{"formula": "monoclinic HfO2", "sg": "P2_1/c", "case": "tellurium dopant on an oxygen site (TeO), on the O site with 4 Hf neighbours at a mean 2.20 Å, net spin 1 μB at charge +5 and 0 μB at charge +4, in a metastable form at charge +5", "xc": "DFT-HSE06", "remark": "it has rearranged away from the named sites; one charge is never the lowest (negative U); an unsure charge correction; the host also self-traps holes; such barriers missed their lab check, and real ones can be far lower", "classical barrier for hole capture at charge state +4 (configuration-coordinate diagram) [eV]": 0.01, "Marcus barrier for hole capture in charge state +4 [eV]": 0.02}
{"formula": "O-precovered Ru(0001) (0.25 ML, hcp sites, 2×2)", "case": "N atom (in C6H18HfN3; bonded to 2 C and Hf; one of 2 alike) of the adsorbed product of the step Hf(NMe2)4 → Hf(NMe2)3* + NMe2*, coverage 0.99 per nm²", "xc": "PBEsol ΔSCF on r2SCAN+rVV10 geometries", "remark": "not checked against measurements; the product may have lower forms; the hole is probably overscreened in this small cell", "N 1s core-level shift relative to N bonded to 2 C and Hf in gas-phase Hf(NMe2)4 (adsorbate-free surface's work function added) [eV]": 0.05}